According to r2SCAN, orthorhombic Ca4AgZn3 (space group Pmm2) has a R at λ = 450 nm of 63 %, a R at λ = 550 nm of 70 %, a R at λ = 633 nm of 75 % and a R at λ = 650 nm of 76 %. At the r2SCAN+rVV10 level, C14H10Cl2O2 (space group P-1) shows a calculated smallest valence-to-conduction band separation at the same k-point of 3.72 eV. According to r2SCAN, wurtzite LiBr has a bulk-to-shear modulus ratio of 2.90, a longitudinal acoustic velocity of 3.26 km s⁻¹, a sound velocity vT (shear mode) of 1.59 km s⁻¹, an average speed of sound of 1.78 km s⁻¹, a ΘD of 181 K and a glass limit of κ_lat of 0.42 W/(m·K). In experiments on LiBr (Fm-3m), the longitudinal speed of sound is 3.62 km/s (298 K) and the Debye temperature is 340 K (from measurements near half the Debye temperature). In experiments on LiBr (NaCl structure, Fm-3m), the transverse speed of sound is 2.072 km/s (polycrystal, derived from elastic constants and density, VRH average). At the r2SCAN+U level, monoclinic SrCoGe2O6 (space group C2/c) shows an electron DOS effective mass of 0.39 m_0, an effective DOS Nc (T = 300 K) of 6.1e+18 cm⁻³, an energy offset of the next same-spin conduction band of 0.82 eV, an effective mass of a hole (m*h) of 28 m_0, a mh* (DOS) of 14 m_0 and a Nv at 300 K of 1.3e+21 cm⁻³. At the r2SCAN level, tetragonal SrIrGa6 (space group P4/mmm) shows an Ir 5d PDOS per atom integrated over occupied states of 8.1, an occupied Ir 5d band centre relative to EF of -2.77 eV, a Ga 4s PDOS per atom integrated over occupied states of 1.1, an occupied Ga 4s band centre relative to EF of -6.63 eV, a Ga 4p PDOS per atom integrated over occupied states of 2.2 and an occupied Ga 4p band centre relative to EF of -3.48 eV. According to r2SCAN+rVV10 shifted to the HSE06 gap, monoclinic C20H14BN (space group P2_1) has a direct absorption onset at α = 1 μm⁻¹ of 2.93 eV, a calculated onset–gap separation (E_onset − E_gap) of 0.08 eV, a direct absorption onset at α = 10 μm⁻¹ of 3.07 eV, a direct contribution to the absorption coefficient at 589 nm of 0.00 per μm and a limiting efficiency of a 0.5-micrometre-thick solar cell based on the direct absorption spectrum of 5.0 %. At the r2SCAN level, BaNiCuSb2 (space group I-4m2) shows a Ba-site Vzz of -1.36 ×10²¹ V/m², an electric field gradient asymmetry η at the barium nucleus of 0.00, a Ba quadrupolar coupling magnitude of 7.74 MHz, a highest-frequency Ba NQR line of 3.87 MHz, a Ni-site Vzz of 0.26 ×10²¹ V/m² and an electric field gradient asymmetry η at the nickel nucleus of 0.00. At the r2SCAN+rVV10 level, GeSeF (space group C2/m) shows a Ge–F nearest-neighbor distance of 1.75 Å and a Ge–Se nearest-neighbor distance of 2.35 Å. At the r2SCAN+rVV10 level, triclinic C12H8BrClN2O4 (space group P-1) shows an energy separation between the two highest valence bands of 0.06 eV. At the r2SCAN level, hexagonal Sc6Sn2P (space group P-62m) shows a mean interband ε″ (800–2500 nm) of 25. At the r2SCAN level, monoclinic Sr2Pd2Sn3 (space group C2/m) shows a B0 of 56 GPa. At the r2SCAN level, hexagonal Pd6Ga2As (space group P-62m) shows a ΔEf of -0.6 eV atom⁻¹. According to r2SCAN, orthorhombic LaMn2B6 (space group Immm) has an intraband plasma frequency of 2.69 eV, a Fermi velocity vF (rms) of 3.37 ×10⁵ m/s, a ρ·λ of 24.4 ×10⁻¹⁶ Ω m², a smallest principal plasma frequency of 2.33 eV, a largest principal plasma frequency of 2.95 eV and a best-axis ρλ of 21.0 ×10⁻¹⁶ Ω m². According to HSE06, NH4RbSO4 (space group Pnma) has a calculated smallest valence-to-conduction band separation at the same k-point of 7.05 eV and a calculated band gap including spin-orbit coupling of 7.05 eV. At the r2SCAN level, tetragonal MnCo2GaC (space group P4/mmm) shows a Mn-site Vzz of -11.5 ×10²¹ V/m², an electric field gradient asymmetry η at the manganese nucleus of 0.01, a Mn quadrupolar coupling magnitude of 91.8 MHz, a highest-frequency Mn NQR line of 27.5 MHz, a Co-site Vzz of -3.03 ×10²¹ V/m² and an electric field gradient asymmetry η at the cobalt nucleus of 0.41. According to HSE06, orthorhombic Ni3VTe2Se2 (space group Cmm2) has a calculated energy gap of 0.4 eV.